Calculated properties

| Formula | Space group | Case | Method | Calculated lowest direct bandgap [eV] |
|---|---|---|---|---|
| CaLa2SiO6 | R-3 | - | HSE06 | 6.354 |
| CsK2Au3Bi2 | R-3m | cell parameters taken from CsRb2Au3Bi2 | rev-vdW-DF2 | 0.949 |